First-principles data

Within HSE06 hybrid DFT, K4MnGa3O8(OH)4 [P1] is found to have a calculated smallest direct gap of 2.16 eV and a bandgap calculated with spin–orbit coupling (SOC) of 2.16 eV. Within r2SCAN meta-GGA, Li3ZnGaS4 [#8] (non-spin-polarized) is found to have a calculated smallest direct gap of 2.01 eV. Within HSE06 hybrid DFT, Ag2Ti(BF4)F7 [P-4] is found to have a calculated smallest direct gap of 2.78 eV. Within HSEsol, Cs2ZnSb2Te5 [#62] is found to have a calculated smallest direct gap of 1.34 eV, a density ρ of 5.41 g/cm³ and an E_hull (compound itself excluded from the hull) of -6 meV atom⁻¹. Within HSE06 hybrid DFT, Na2Mg6(CO3)7 [#190] is found to have a calculated smallest direct gap of 7.46 eV, a density ρ of 2.93 g/cm³ and an E_hull (compound itself excluded from the hull) of 23 meV atom⁻¹. Within r2SCAN meta-GGA, Ca2Cu2Te3 [#2] is found to have a calculated smallest direct gap of 0.58 eV. Within r2SCAN+rVV10, Fe2ScSbS5 [#12] is found to have a calculated smallest direct gap of 0.25 eV. Within r2SCAN meta-GGA, YIrO4 [Pc] is found to have a calculated smallest direct gap of 0.31 eV. Mo3O5 [#58] (non-spin-polarized) was studied in r2SCAN meta-GGA, where its calculated smallest direct gap equals 0.36 eV. Within HSE06 hybrid DFT, Ba2Mn2BeAs2Te2 [#115] is found to have a calculated smallest direct gap of 1.23 eV and a bandgap calculated with spin–orbit coupling (SOC) of 1.12 eV. Within HSE06 hybrid DFT, Cm2ZrO5 [#15] is found to have a calculated smallest direct gap of 4.01 eV and a bandgap calculated with spin–orbit coupling (SOC) of 3.65 eV. Within HSE06 hybrid DFT, HgMnTe [#129] is found to have a calculated smallest direct gap of 1.22 eV and a bandgap calculated with spin–orbit coupling (SOC) of 0.32 eV. Within HSE06 hybrid DFT, Be3SiO4 [#21] is found to have a calculated smallest direct gap of 3.48 eV. Within HSE06 hybrid DFT, BiPaO4 [#166] is found to have a calculated smallest direct gap of 4.44 eV, a density ρ of 10.25 g/cm³ and an E_hull (compound itself excluded from the hull) of -37 meV atom⁻¹. Within r2SCANh, Cs7(CN)Br6 [#146] is found to have a calculated smallest direct gap of 5.97 eV, a density ρ of 4.24 g/cm³ and an E_hull (compound itself excluded from the hull) of 21 meV atom⁻¹. Within r2SCAN+U, ZnFeInO4 [#123] is found to have a calculated smallest direct gap of 1.54 eV. Within HSE06 hybrid DFT, Fe2W2O9 [#36] is found to have a calculated smallest direct gap of 3.26 eV, a density ρ of 5.52 g/cm³ and an E_hull (compound itself excluded from the hull) of 42 meV atom⁻¹. Within r2SCAN+rVV10, Bi2Ni2S5 [#12] is found to have a calculated smallest direct gap of 0.82 eV. Within HSE06 hybrid DFT, SrC2 [#12] is found to have a calculated smallest direct gap of 3.95 eV. ScOBr [#129] was studied in HSE06 hybrid DFT, where its calculated smallest direct gap equals 5.22 eV. KF3 [#140] was studied in HSE06 hybrid DFT, where its calculated smallest direct gap equals 4.82 eV and its density ρ equals 2.42 g/cm³. Within r2SCAN meta-GGA, Ag4RuO5 [#13] is found to have a calculated smallest direct gap of 0.30 eV. Within r2SCAN+rVV10, LaMg2MnGaP4 [#14] is found to have a calculated smallest direct gap of 0.80 eV. Li2Tc4O9 [#165] was studied in HSE06 hybrid DFT, where its calculated smallest direct gap equals 2.83 eV. Within r2SCAN+U, CuSiF6 [#2] is found to have a calculated smallest direct gap of 3.00 eV. Within HSE06 hybrid DFT, MgScHfTiO6 [#146] is found to have a calculated smallest direct gap of 2.65 eV. SrCd2Te2O7 [C2] was studied in HSE06 hybrid DFT, where its calculated smallest direct gap equals 4.16 eV. SrPbHf2O6 [#146] was studied in HSE06 hybrid DFT, where its calculated smallest direct gap equals 4.64 eV and its bandgap calculated with spin–orbit coupling (SOC) equals 4.21 eV. Zr4Sb2O11 [#15] was studied in HSE06 hybrid DFT, where its calculated smallest direct gap equals 2.88 eV and its bandgap calculated with spin–orbit coupling (SOC) equals 2.87 eV. InTaF8 [#150] was studied in r2SCAN+rVV10, where its calculated smallest direct gap equals 5.90 eV. Within r2SCAN+U, GaVO3 [#161] is found to have a calculated smallest direct gap of 1.25 eV. ScMoO4F [#129] was studied in HSE06 hybrid DFT, where its calculated smallest direct gap equals 4.72 eV, its density ρ equals 3.58 g/cm³ and its E_hull (compound itself excluded from the hull) equals 29 meV atom⁻¹.